DFT results

Q: What does rev-vdW-DF2 give for CH₃CHOH adsorbed on Ru(0001) already carrying 5.9 CH₃ adsorbates per square nanometre (1.02 nm² cell)?
A: The nearest-neighbour C_ads–Ru_surf distance is 2.16 Å, the nearest-neighbour O_ads–Ru_surf distance is 2.21 Å, the longest C-H bond length in the adsorbate is 1.11 Å, the intra-adsorbate C–C bond length is 1.52 Å, the d_C–O of the adsorbed species is 1.50 Å and the d_O–H of the adsorbed species is 0.98 Å.